DFT results

At the r²SCAN level, MoAl3 (C2/m) (at 600 K) shows a phonon frequency below which 50% of the heat is carried of 101 cm-1 and a phonon frequency below which 90% of the heat is carried of 245 cm-1.

At the r²SCAN+SOC level, holes in high-temperature monoclinic BiPO4 shows a maximum power factor divided by relaxation time at 300 K with a Seebeck coefficient magnitude of at least 100 μV/K of 11 ×10¹⁰ W/(m K² s).

According to r²SCAN+SOC, LaPS (Pnma) (remark: The undoped crystal's own electrons and holes change the coefficient by 10 μV/K or more up to 10¹⁹ per cm³ at 600 K and up to 10²⁰ at 900 K, and the second set's often at heavier doping and lower temperature too. Those values, of which some even have their sign reversed, hang on the gap, and on giving electrons and holes the same relaxation time. r2SCAN usually makes a gap too narrow. HSE06 gives these bands a gap of 0.73 eV) has a carrier concentration n = p in the undoped material at 300 K of 2.7e+15 cm⁻³, a carrier concentration n = p in the undoped material at 600 K of 7.8e+17 cm⁻³ and a carrier concentration n = p in the undoped material at 900 K of 6.6e+18 cm⁻³.

According to r²SCAN+rVV10, CdSbS2Br (C2/m) (at 300 K) has a κL along a in a single 100 nm grain of 0.62 W/(m·K), a grain-interior phonon thermal conductivity parallel to b at 100 nm grain size of 1.5 W/(m·K) and a lattice thermal conductivity along the c axis within a single 100 nm grain of 0.57 W/(m·K).

According to r²SCAN+U, MnSc2O4 (Fd-3m) has a gravimetric heat capacity at constant volume (298 K) of 0.648 J/(g K).

At the r²SCAN level, D019 YAl3 (P63/mmc) shows a Tc using a Morel–Anderson pseudopotential μ* of 0.10 of 0.00 K and a Tc using a Morel–Anderson pseudopotential μ* of 0.16 of 0.00 K.

According to PBEsol+SOC, CaLaPt2 (Amm2) has a TCR at 300 K of 0.34 % per K, a ρ(77 K) of 4.4 μΩ-cm, a 300 K resistivity of a 8 nm line along the most conductive of the three axes of 31 μΩ-cm, an electronic mean free path λ at T = 300 K weighted by contribution to the current of 8.6 nm, a Drude relaxation time at 300 K of 15 fs and an electronic thermal conductivity LσT at 300 K (Wiedemann–Franz) of 35 W/(m·K).

According to r²SCAN, CuSeO4 (Pnma) has an average on-site force constant of Cu of 187 N/m, an average on-site force constant of Se of 870 N/m and an average on-site force constant of O of 259 N/m.